Task: estimate the r²SCAN result for Hf8Ti24N32Se (space group R3m) (no spin).
Answer: density 7.66 g/cm³, cohesive energy 6.67 eV/atom and states at Fermi level 0.413 per eV per atom

Q: What does r²SCAN give for tetragonal Mg2Rh5ZnB2 (space group P4/mbm, No. 127)?
A: The density is 8.53 g/cm³, the energy above competing phases is -74 meV/atom, the cohesive energy is 5.08 eV/atom and the states at Fermi level is 0.30 per eV per atom.

Q: What does r²SCAN give for orthorhombic Ni3Sn (space group Pmmn, No. 59)?
A: The density is 9.76 g/cm³, the energy above competing phases is 14 meV/atom, the cohesive energy is 4.43 eV/atom and the states at Fermi level is 0.57 per eV per atom.

Q: What does r²SCAN give for monoclinic Ti2S3 (space group C2/m, No. 12)?
A: The density is 3.66 g/cm³, the energy above competing phases is 22 meV/atom, the cohesive energy is 5.25 eV/atom and the states at Fermi level is 0.61 per eV per atom.
When Ti2S3 (phase not stated) is measured, the density is 3.584 g/cm³.